| crystal | symmetry | method | result |
|---|---|---|---|
| SnFe$_{3}$Mn$_{4}$O$_{12}$ | Im$\bar{3}$, cubic | PBE+U | lattice constant a 7.534 Å |
| YScAlInN$_{4}$ | Cm, monoclinic | r²SCAN | lattice constant a 10.61 Å; lattice constant b 3.171 Å; lattice constant c 5.783 Å; density 5.696 g/cm³; mean distance to the nearest neighbour 2.133 Å; β of the conventional cell 96.21 ° |